{"compound": "CuInAg intermetallic", "space_group": "P2_1/m, No. 11", "method": "GGA-PBEsol", "mean distance d_avg of the 5 nearest atoms from the Ag site [angstrom]": 2.793}